Calculated properties

cadmium chromium oxide Cd₂CrO₄ (space group I4/mmm) by revPBE+U -> electronic density of states near the Fermi level (within about 0.2 eV) 0.171 states/eV per atom, spin polarization P close to the Fermi level 99.75 %, maximum local spin moment 2.104 μ_B
ordered Ba₀.₅Ca₀.₅NbO₃ (space group P4/mmm), in the unit cell of SrCaNb₂O₆ by DFT (PBE) (remark: doubtful) -> electronic density of states near the Fermi level (within about 0.2 eV) 0.238 states/eV per atom
MoSi2-type Au₂Al (space group I4/mmm) by DFT (PBEsol) -> electronic density of states near the Fermi level (within about 0.2 eV) 0.237 states/eV per atom, average Fermi velocity 11.62 10⁵ m/s
intermetallic Fe₂Co (space group I4/mmm) by DFT (PBE) (remark: not the ground state) -> electronic density of states near the Fermi level (within about 0.2 eV) 1.507 states/eV per atom, average Fermi velocity 2.608 10⁵ m/s, spin polarization P close to the Fermi level 21.99 %, maximum local spin moment 2.148 μ_B
HfZr3C4 (space group Pm-3m), +2.4% biaxial strain in the (110) plane, other dimensions held by DFT (PBE) -> electronic density of states near the Fermi level (within about 0.2 eV) 0.146 states/eV per atom
ordered W₀.₅Mo₀.₅ (space group Cmmm), -1% (010) biaxial strain by PW91 -> electronic density of states near the Fermi level (within about 0.2 eV) 0.539 states/eV per atom, average Fermi velocity 7.547 10⁵ m/s
platinum palladium silicide PtPdSi₂ (space group Pmn2₁), -3% (001) biaxial strain by DFT (PBE) -> electronic density of states near the Fermi level (within about 0.2 eV) 0.271 states/eV per atom, ΔE vs. the undeformed cell 21.71 meV per atom, mean in-plane normal stress in the tension-positive convention -7.741 GPa
yttrium nickel silicide YNi₂Si₂ (space group I4/mmm), uniaxial strain ε = +2% along [001] by DFT (r2SCAN) -> electronic density of states near the Fermi level (within about 0.2 eV) 0.627 states/eV per atom
Zr₅C₂N₃ (space group R3̄m), -0.75% (0001) biaxial strain by DFT (PBE) -> electronic density of states near the Fermi level (within about 0.2 eV) 0.256 states/eV per atom, ΔE vs. the undeformed cell 2.325 meV per atom, mean in-plane normal stress in the tension-positive convention -3.814 GPa
Co3NiAl2 (space group Amm2) by DFT (PBE) -> electronic density of states near the Fermi level (within about 0.2 eV) 0.883 states/eV per atom, spin polarization P close to the Fermi level -60.50 %, maximum local spin moment 1.587 μ_B
VPS4, sheet by DFT (PBEsol) -> electronic density of states near the Fermi level (within about 0.2 eV) 0.530 states/eV per atom, spin polarization P close to the Fermi level 77.36 %, maximum local spin moment 1.663 μ_B
ordered Ta₀.₅Nb₀.₅W (space group F4̄3m), P = 6 GPa by DFT (PBEsol) -> electronic density of states near the Fermi level (within about 0.2 eV) 0.627 states/eV per atom, average Fermi velocity 7.454 10⁵ m/s
ordered Sr₀.₅Ca₀.₅Cd₂Bi₂ (space group P2/m) by DFT (PBE) (remark: doubtful) -> electronic density of states near the Fermi level (within about 0.2 eV) 0.045 states/eV per atom
ordered Si₀.₅Ge₀.₃Sn₀.₂ (space group R3m) by AM05 -> electronic density of states near the Fermi level (within about 0.2 eV) 0.077 states/eV per atom
FeNiP₂I₂ (space group Pm), P = 6 GPa by DFT-LDA -> electronic density of states near the Fermi level (within about 0.2 eV) 0.535 states/eV per atom
intermetallic TiW₆ (space group Fmmm), +2.4% (001) biaxial strain by DFT (r2SCAN) -> electronic density of states near the Fermi level (within about 0.2 eV) 0.597 states/eV per atom